DFT results

(2×1)-reconstructed Ge(100) surface with each dimer capped by one OH and one H and all OH on the same side of the row, band of the wag of CH2 bonded to C and N (mixed with the umbrella of CH3 bonded to C; 3 modes per cell) at the reacting site after the step O-H* + Hf(NEtMe)4 → O-Hf(NEtMe)3* + HNEtMe, 1.3 nm² cell by PBEsol (remark: not checked against measurements; the product may have lower forms) => I<sub>IR</sub> per cell (E ⊥ surface) 4.4 km/mol
Nb2GaC MAX phase [P63/mmc], r2SCAN structure by LAK => ballistic conductance per unit area across the (0001) plane 0.338 ×10¹⁵ S/m², ballistic conductance per unit area across the (10-10) plane 0.644 ×10¹⁵ S/m², ballistic conductance per unit area across the (11-20) plane 0.645 ×10¹⁵ S/m², ballistic conductance per unit area across the (10-11) plane 0.638 ×10¹⁵ S/m²
amorphous multicomponent oxide with In, Ga and Zn cations in a mole ratio of 1:1:4, Zn atom (bonded to 4 O; 3.53 Å from the defect) at an O vacancy holding one H (charge -1; as H on metal; the missing O was bonded to 4 Zn; nearest metals Zn at 1.9 Å, Zn at 2.1 Å, Zn at 2.1 Å, Zn at 2.8 Å and Zn at 3.0 Å) by r2SCAN (remark: not checked against measurements; a learned potential made the glass; it may ionize in a larger cell; metals trap two of the electrons, and in HSE06 such forms are almost never as stable as charge +1; without the cell's charged background, about 0.2 eV higher per unit of positive charge; with the core hole its sign may differ) => Zn 1s XPS binding energy shift (initial-state approximation) referenced to the mean of all Zn sites in the defect-free film 0.34 eV, defect-induced initial-state shift in the Zn 1s binding energy of the same atom 0.06 eV
organosilicate glass (SiCOH) with CH3/Si = 1 (Si<sub>22</sub>C<sub>22</sub>O<sub>33</sub>H<sub>66</sub> model), one HF molecule, at one cell's bottleneck, centred 0.51 Å from the nearest atom of the undisturbed glass, closest contact H to O 1.57 Å by transition-state theory on r2SCAN+rVV10 (remark: not checked against measurements; the glass is a bond-switching model; may hold only below about 10^3 Pa; a lower path may be missing; uncertain by an order of magnitude or more; a real film may be far more permeable) => log10 permeability coefficient (mol m⁻¹ s⁻¹ Pa⁻¹) for that cell at 25 °C, dilute gas -12.6
the reaction AlCl3* → AlCl2* + Cl* on Rh(111) by optB88-vdW//rev-vdW-DF2 (remark: this method puts whole depositions too far uphill) => energy of reaction with all species adsorbed separately -0.17 eV
AlSc [#221], H<sub>i</sub> migration, no tunneling by PBEsol + harmonic transition-state theory on rescaled r2SCAN geometries and vibrations (remark: not checked against measurements) => common logarithm of the diffusion constant in m² s⁻¹ at 100 °C -10.4, common logarithm of the diffusion constant in m² s⁻¹ at 400 °C -8.4, common logarithm of the diffusion constant in m² s⁻¹ at 800 °C -7.6, activation energy for diffusion from the Arrhenius slope at 400 °C 0.32 eV, base-10 logarithm of the Arrhenius prefactor for diffusion in m²/s at 400 °C -6.1
ion-pair production in the gas phase (e + Ni(CO)<sub>2</sub>(PF<sub>3</sub>) → CO⁺ + Ni(CO)(PF<sub>3</sub>)⁻ + e) by r2SCAN-D4//ωB97X-D3(BJ) (remark: not checked against measurements; the double hybrid and the other functionals disagree) => thermochemical threshold at 0 K 14.76 eV
dissociative ionization of gaseous GeBrI<sub>2</sub> into GeBrI + I⁺ + 2 e⁻ by electron impact by PBE0-D3(BJ)//ωB97X-D3(BJ) (remark: not checked against measurements) => thermochemical threshold at 0 K 11.50 eV